Computed values

| compound | symmetry | case | theory | calculated smallest direct gap [eV] |
|---|---|---|---|---|
| ScYN2 | P3m1 | - | DFT (PBE) | 1.910 |
| K5CuSb2 | R-3m | +1.2% biaxial strain in the (0001) plane | PBEsol0 | 2.213 |
| rhombohedral ZrAl<sub>2</sub>PbO<sub>6</sub> | R32 | - | DFT (PBEsol) | 2.786 |
| HfZrTi2O8 | C222 | -2% uniaxial strain along [010] | LAK | 2.752 |